Simulation summary

[r²SCAN+rVV10] NiS (02-21) [R3m] on a SiGe (110) [F-43m] substrate: minimum atom–atom distance between film and substrate = 2.19 Å, dipole-induced potential shift at the interface = 0.323 eV
[r²SCAN+rVV10] Pd₂Ge (10-10) [P-62m] on a Pt₃Te₄ (0001) [R-3m] substrate, lattice match 2: minimum atom–atom distance between film and substrate = 2.61 Å, contact potential Vc = -0.0853 eV
[r²SCAN+rVV10] Pbcn Mo2C(101) on P63/mmc MoTe2(0001): minimum atom–atom distance between film and substrate = 2.67 Å, dipole-induced potential shift at the interface = -0.208 eV
[r²SCAN+rVV10] PrHg (110) [Pm-3m] on a BN (110) [F-43m] substrate: minimum atom–atom distance between film and substrate = 2.47 Å, dipole-induced potential shift at the interface = -1.16 eV
[r²SCAN+rVV10] NbN (100) [Fm-3m] on a Sc₂O₂S (0001) [P6₃/mmc] substrate: minimum atom–atom distance between film and substrate = 2.09 Å, dipole-induced potential shift at the interface = -0.455 eV
[r²SCAN+rVV10] FePt (101) [P4/mmm] on an AlF₃ (0001) [R-3c] substrate: minimum atom–atom distance between film and substrate = 1.98 Å, dipole-induced potential shift at the interface = -2.49 eV
[r²SCAN+rVV10] F-43m BP(111)B on P63/mmc WS2(0001): minimum atom–atom distance between film and substrate = 3.34 Å, dipole-induced potential shift at the interface = 0.480 eV
[r²SCAN+rVV10] C2/c GdNbO4(22-1) on Fd-3m Si(111): minimum atom–atom distance between film and substrate = 1.70 Å
[r²SCAN+rVV10] Ti₃AlC₂ (0001) [P6₃/mmc] on a Bi₂Se₃ (0001) [R-3m] substrate: minimum atom–atom distance between film and substrate = 2.51 Å, dipole-induced potential shift at the interface = -0.347 eV
[r²SCAN+rVV10] Pm-3m NiAl(110) on Fm-3m RbCl(110): minimum atom–atom distance between film and substrate = 2.43 Å, dipole-induced potential shift at the interface = 1.36 eV
[r²SCAN+rVV10] Fm-3m Pt(110) on Pm-3m TlCl(110), fit 2: minimum atom–atom distance between film and substrate = 2.37 Å, dipole-induced potential shift at the interface = 1.02 eV
[r²SCAN+rVV10] NbSe₂ (0001) [P6₃/mmc] on a Co (100) [Fm-3m] substrate: minimum atom–atom distance between film and substrate = 2.36 Å
[r²SCAN+rVV10] P-3m1 PtSe2(0001) on P21/c HfO2(10-1): minimum atom–atom distance between film and substrate = 2.59 Å, dipole-induced potential shift at the interface = -0.212 eV
[r²SCAN+rVV10] Pm-3m Cu3Au(100) on I41/amd Mg2NF(001): minimum atom–atom distance between film and substrate = 1.97 Å, dipole-induced potential shift at the interface = 1.81 eV
[r²SCAN+rVV10] Sn (110) [I4₁/amd] on a CaMg₂As₂ (10-11) [P-3m1] substrate: minimum atom–atom distance between film and substrate = 2.78 Å, dipole-induced potential shift at the interface = 1.17 eV
[r²SCAN+rVV10] Ni₂Ge (001) [Pnma] on a Ba₃SiO₅ (112) [I4/mcm] substrate: minimum atom–atom distance between film and substrate = 1.89 Å, dipole-induced potential shift at the interface = 2.74 eV